| crystal | symmetry | system | theory | remark | result |
|---|---|---|---|---|---|
| Zn2Ti3O8 | P63mc | Y on Ti's site | the study of a defect (r2SCAN, against HSE06's band edges) | - | formation energy of the defect with the Fermi level at mid-gap, under growth conditions that favour it 1.69 eV |
| CdAlSbTe | Pca21 | - | the study of doping limits (r2SCAN+rVV10, against HSE06's band edges) | - | p-type doping limit above the VBM 0.26 eV; n-type pinning energy below the CBM 0.40 eV |
| YZr2Sn | Cmcm | (010) surface plane | r2SCAN meta-GGA | on (010), C next to Y, H to Zr | final-state energy for CH4 dissociation onto adjacent sites (r2SCAN) -0.48 eV |
| La3BiS6 | R-3 | - | HSE06 hybrid DFT | - | calculated minimum direct band gap 3.21 eV; calculated fundamental gap including spin–orbit effects 2.33 eV |